{"compound": "TiGeO4", "space_group": "C2/m", "method": "GW (G0W0@HSE06)", "calculated smallest direct gap [eV]": 5.507, "median energy of the optical transitions [eV]": 9.787}
{"compound": "Zn4O3Se", "space_group": "I-42m", "method": "HSE06", "calculated smallest direct gap [eV]": 1.877}
{"compound": "ZrSSe", "space_group": "Pmn21", "method": "EV93", "calculated smallest direct gap [eV]": 0.978}
{"compound": "Y4HfSi3O14", "space_group": "R-3m", "method": "PBE0", "calculated smallest direct gap [eV]": 6.980}